MoPd4 intermetallic in I4/m, tetragonal by r²SCAN => rms Fermi velocity 0.31 ×10⁶ m/s, ω_log 17 meV, ħω̄_2 18 meV, EPC constant λ × second moment of the phonon energy ⟨ω²⟩ 130 meV², phonon energy ħω where cumulative λ(ω) reaches λ/2 18 meV, ħω_max 28 meV
In2S3 in Imm2 by HSE => optical permittivity ε_opt 5.36, RI 2.32, birefringence 0.057, reflectance in the transparent region below the gap 0.158, α_e 18.3 Å³ per formula unit; vs measured: In2S3 (β, I41/amd): electronic permittivity = 6.5 (300 K, n-type); In2S3 (γ, P-3m1): refractive index = 2.84 (300 K, Sb-doped)
triclinic CuWO4 in P-1 by r²SCAN => vibrational free energy at 50 K 71 meV per atom, vibrational free energy at 100 K 70 meV per atom, vibrational free energy at 200 K 60 meV per atom, vibrational free energy at 298 K 44 meV per atom, vibrational free energy at 600 K -41 meV per atom, vibrational free energy at 1000 K -207 meV per atom
MgPd6Bi intermetallic in P4/mmm, tetragonal by r²SCAN => critical temperature for superconductivity with Coulomb parameter μ* = 0.10 0.00 K, critical temperature for superconductivity with Coulomb parameter μ* = 0.16 0.00 K